First-principles data

The (100) surface of Ta2NbMo5 in I4/mmm (11.2 Å film) was studied in DFT-r2SCAN, where its work function equals 4.55 eV.
In4GaAs4N in I4/m was studied in SCAN+rVV10 (remark: doubtful: it includes the strain energy of another functional's geometry), where its energy of mixing from In4GaN5 and In4GaAs5 in the I4/m structure equals 99.66 meV/atom.
Within PET-OMAD-S (machine-learned potential), K4SrCd3Bi4 in I-42m is found to have a transverse speed of sound in a polycrystal of 1.243 km/s and an elastic Debye temperature of 125.7 K.
intermetallic SrPtIn in P-62m was studied in SevenNet-0 (machine-learned potential), where its bulk modulus equals 68 GPa.
Within SevenNet-l3i5 (machine-learned potential), magnesium at the germanium position (MgGe) in D019 Mn3Ge (1 out of 6) is found to have a substitution energy of 2.13 eV.
Within HISS, a neutral zinc antisite on the magnesium site (ZnMg) (site 2 of 3) in ordered Mg0.75Zn0.25O in C2/m (32 atoms/cell) is found to have a calculated widest gap near the Fermi level of 4.876 eV and a calculated gap between filled and empty levels of 4.876 eV.
The (010) surface of LaNi2Zn5 in Immm (7.2 Å film) was studied in mBEEF (remark: doubtful: it includes the strain energy of another functional's geometry), where its surface energy equals 1.16 J/m2.
Within DFT-HSE06, BaSr5N3H3 in P31m is found to have a formation energy of -0.56 eV/atom.
Hf8Zr2C7N in Pm (middle pair) was studied in r²SCAN+SOC (remark: doubtful: it includes the strain energy of another functional's geometry), where its interaction energy of the pair (negative for attraction) equals 0.038 eV.
Within r²SCAN+D3(BJ)+SOC, intermetallic Sc4Zr5 (100) in I4/mmm (9.5 Å thick film) (remark: doubtful: it includes the strain energy of another functional's geometry) is found to have a surface energy of 1.87 J/m2.
Within SevenNet-l3i5 (machine-learned potential), K2NaLiPbO4 in Cm is found to have a volume of 15.9 Å³/atom.
Within r²SCAN+SOC, a neutral strontium antisite on the antimony site (SrSb) in Sr2SbSnAs in P-1 (30 atoms per supercell, pure elements as reference) (remark: doubtful: it includes the strain energy of another functional's geometry) is found to have a formation energy of 1.28 eV.
The (110) surface of calcium ruthenium rhodium oxide Ca2RuRhO6 in C2/m (8.9 Å thick film) was studied in DFT-r2SCAN, where its magnetic moment equals 0.11 μB/atom.
A slab cut parallel to the (10-10) plane of palladium tin silicide Pd6Sn2Si (about 12 Å thick, orientation given in the ordered crystal's axes, with platinum in place of the outermost palladium) was studied in DFT-HSE06, where its calculated band gap equals 0.00 eV.
Within DFT-r2SCAN, the (001) surface of titanium manganese antimonide TiMnSb in P4/nmm (12.1 Å thick film) is found to have a density of states within about 0.2 eV of the Fermi level of 0.441 states/eV per atom.
Within DFT-HSE06, Ca2Mg10AlIn2Ga in C2 is found to have a formation energy of -0.15 eV/atom.